First-principles data

| crystal | space group | system | method | remark | surface energy [J m-2] | lab value |
|---|---|---|---|---|---|---|
| AuAlS3(010) surface | Cc | 22.5 Å film | PBEsol | - | 0.31 | - |
| Re2AlB2(110) surface | Cmmm | 11.7 Å film | PBE | doubtful: it includes the strain energy of another functional's geometry | 2.71 | - |
| CoWP(010) surface | Pnma | 7.5 Å film | LDA | doubtful: it includes the strain energy of another functional's geometry | 3.12 | - |
| rock-salt PbSe | Fm-3m | (110) surface, 10.8 Å film | PBE | doubtful: it includes the strain energy of another functional's geometry | 0.40 | - |
| ZrGeO4(100) surface | I-4m2 | 3.8 Å film | PBE | doubtful: it includes the strain energy of another functional's geometry | 0.66 | - |
| 2H-CuInO2(11-20) surface | P6_3/mmc | 5.0 Å film | r²SCAN+rVV10 | - | 1.26 | - |
| PdNiSi2 | P21/m | (010) surface, 6.8 Å film | SevenNet-l3i5 (machine-learned potential) | - | 1.42 | - |
| Sr2ZrTiO6(100) surface | I4/m | 5.6 Å film | PBE | doubtful: it includes the strain energy of another functional's geometry | 0.89 | - |
| LiI | Fm-3m | (110) surface, 10.6 Å film | PET-OMAD-S (machine-learned potential) | - | 0.23 | - |
| InGaS3 | Cm | (010) surface, 5.8 Å film | PBE | - | 0.37 | - |
| β-Si3N4 | P63/m | (0001) surface, 4.4 Å film | PBE | - | 2.81 | Si3N4 (phase not stated): mean surface energy = 1.8 J/m² (clean powder surface) |
| AuYS2(11-20) surface | P3m1 | 11.0 Å film | revPBE | doubtful: it includes the strain energy of another functional's geometry | 0.18 | - |
| B1 TiC(001) surface | - | 8.7 Å film | MEAM (force field) | - | 2.97 | TiC (Fm-3m): mean surface energy = 1.19 J/m² (face) |
| NiZnInSb | P3m1 | (11-20) surface, 4.2 Å film | SevenNet-0 (machine-learned potential) | - | 0.59 | - |
| RhCo2(10-10) surface | P-3m1 | 11.3 Å film | PBEsol | doubtful: it includes the strain energy of another functional's geometry | 2.62 | - |
| TiCrC2(10-10) surface | R-3m | 3.4 Å film | r2SCAN | doubtful: it includes the strain energy of another functional's geometry | 2.79 | - |
| WGeSi(110) surface | I4mm | 9.3 Å film | PET-OMat-S (machine-learned potential) | - | 1.72 | - |
| ordered Mg0.8Zn0.2O(001) surface | Immm | 14.9 Å film | RPBE | doubtful: it includes the strain energy of another functional's geometry | 2.18 | - |
| Cu2Sb-type MnAlGe | P4/nmm | (100) surface, 3.8 Å film | r2SCAN | doubtful: it includes the strain energy of another functional's geometry | 1.28 | - |
| ordered Mg0.5Zn0.5O(010) surface | Cm | 6.5 Å film | PET-OMat-S+D3(BJ) (machine-learned potential) | - | 1.45 | - |
| ScGaO3 | Pnma | (001) surface, 10.0 Å film | PBEsol | - | 1.57 | - |
| RhNiAl2 | P4/mmm | (110) surface, 6.3 Å film | PBE | - | 1.62 | - |
| rock salt TiN(001) surface | - | 6.3 Å film | vdW-DF-C09 | doubtful: it includes the strain energy of another functional's geometry | 1.84 | - |
| MgAg2(001) surface | Cmcm | 7.1 Å film | PBE | doubtful: it includes the strain energy of another functional's geometry | 0.73 | - |